{"formula": "α-cristobalite SiO2(101) with a single-silanol density of 4.9 nm⁻²", "case": "band of the O-H stretch of OH bonded to Si (one mode per cell) at the reacting site before the step O-SiMe3* + ZrCp(NMe2)3 → O-Zr(C5H5)(NMe2)2* + SiMe3(NMe2) (earlier: SiMe3(NMe2) binds at O-H and loses NMe2 as HNMe2), supercell cross-section 1.6 nm²", "xc": "GGA-PBEsol", "remark": "not checked against measurements; rough, from few k-points", "infrared intensity (per cell, summed over both in-plane directions) [km/mol]": 250}